Computed values

Within DFT (PBE), B2NP [R3m] (+2% equibiaxial strain in (0001), other strain components zero) is found to have an avg. NN distance rNN of 1.711 Å, a minimum first-shell distance around N of 1.589 Å and a d_max from N to its first coordination shell of 1.788 Å.